Compound & Symmetry & Theory & Static Kurtz–Perry effective NLO coefficient d$_{KP}$ [pm/V] & Maximum static SHG coefficient for parallel polarizations [pm/V] \\
\hline
PbReO$_{4}$Cl & Cm & r²SCAN, static, by perturbation theory & 7.24 & 11.99 \\
KClO3 phase II & R3m & r²SCAN, static, by perturbation theory & 0.66 & 1.25 \\
LiAgSnS3 & Cc & r²SCAN, static, by perturbation theory & 19.73 & 32.34 \\
Li4Ga2Si2O9 & P1 & r²SCAN, static, by perturbation theory & 0.25 & 0.50 \\
RbWO3F & Cm & r²SCAN, static, by perturbation theory & 10.90 & 18.13 \\
cristobalite-type BPO4 & I-4 & r²SCAN, static, by perturbation theory & 0.73 & 1.00 \\
MgAlSbTe & R3m & r²SCAN, static, by perturbation theory & 28.69 & 45.61 \\
LiCdBO$_{3}$ & P-6 & r²SCAN, static, by perturbation theory & 2.25 & 3.26 \\
Li2BeSiO4 & Pc & r²SCAN, static, by perturbation theory & 0.23 & 0.54 \\
GeHPO$_{3}$·H$_{2}$O & P1 & r²SCAN, static, by perturbation theory & 1.34 & 2.41 \\
Rb2TiWO6 & R3m & r²SCAN, static, by perturbation theory & 16.80 & 21.36 \\
CaSiH$_{6}$ & F-43m & r²SCAN, static, by perturbation theory & 7.69 & 10.51 \\
Li$_{2}$ZnSiS$_{4}$ & Pmn2$_{1}$ & r²SCAN, static, by perturbation theory & 2.95 & 5.73 \\
K2NbVO6 & Amm2 & r²SCAN, static, by perturbation theory & 15.27 & 23.56 \\
cubic RbBH$_{4}$ & F-43m & r²SCAN, static, by perturbation theory & 0.04 & 0.05 \\
K$_{2}$Pb$_{2}$O$_{3}$ & I2$_{1}$3 & r²SCAN, static, by perturbation theory & 0.66 & 0.90 \\
Cs$_{2}$PoSe$_{3}$ & Cm & r²SCAN, static, by perturbation theory & 68.63 & 158.84 \\
fresnoite-type Ba$_{2}$TiGe$_{2}$O$_{8}$ & P4bm & r²SCAN, static, by perturbation theory & 3.09 & 3.54 \\
Ge2ON2 & Cmc21 & r²SCAN, static, by perturbation theory & 2.71 & 5.62 \\
KSCN & Ima2 & r²SCAN, static, by perturbation theory & 1.58 & 2.76 \\
tetragonal perovskite BaTiO$_{3}$ & - & r²SCAN, static, by perturbation theory & 12.65 & 15.08 \\
LiBH$_{4}$ & F-43m & r²SCAN, static, by perturbation theory & 0.01 & 0.01 \\
zinc-blende BP & F-43m & r²SCAN, static, by perturbation theory & 8.71 & 11.90 \\
Na2As2SeS3 & P1 & r²SCAN, static, by perturbation theory & 54.43 & 122.32 \\